Computed values

With HISS, we obtain for TiTa$_2$NbS$_8$ [P2/m] (shear strain of +5.4% between the [100] and [001] directions) a theoretical energy band gap of 0.00 eV.
Calculations on m-hafnium(IV) oxide with DFT-PBEsol (remark: doubtful) yield a directionally averaged hole effective mass (harmonic mean) of 2.616 m_0.
With hybrid DFT (HSE06), we obtain for Hf$_2$ZrTiO$_8$ [C2/m] (under biaxial strain of +1% in the (001) plane) an a of 9.590 Å, a b of 6.377 Å, a c of 4.718 Å, a D$_{calc}$ of 7.183 g/cm3, an average nearest-neighbor distance of 2.015 Å and a minimum first-shell distance around Ti of 1.976 Å.
With MACE-MPA-0 (machine-learned potential), we obtain for LaSH [P$\bar{6}$m2] (remark: without LO-TO splitting) a highest phonon wavenumber at q = 0 (without LO–TO splitting) of 1014 cm^-1.
Calculations on AgHg2GaTe4 [I-42m] (-0.75% biaxial strain in the (001) plane) with DFT (r2SCAN) yield an a of 6.413 Å, a c of 12.79 Å, a D$_{calc}$ of 6.873 g/cm3, an average nearest-neighbor distance of 2.711 Å, a minimum first-shell distance around Ag of 2.787 Å and a maximum distance from Ag to its first-shell neighbors of 2.787 Å.
With HSE06+D3, we obtain for ScBr$_2$I [C2/m] an a of 6.767 Å, a b of 12.26 Å, a c of 6.965 Å, a D$_{calc}$ of 3.958 g/cm3, an average nearest-neighbor distance of 2.708 Å and an angle between the a and c axes of the conventional cell of 105.6 degrees.
With DFT (r2SCAN), we obtain for MgZn$_4$Se$_4$Te [Imm2] (under biaxial strain of -1.2% in the (001) plane) an a of 4.063 Å, a b of 4.064 Å, a c of 29.42 Å, a D$_{calc}$ of 4.986 g/cm3, an average nearest-neighbor distance of 2.488 Å and a minimum first-shell distance around Zn of 2.462 Å.
Calculations on Ca$_3$Sc$_3$Sn$_2$TaO$_{14}$ [P321] with DFT-PBEsol yield a mean atomic volume of 13.8 Å^3/atom.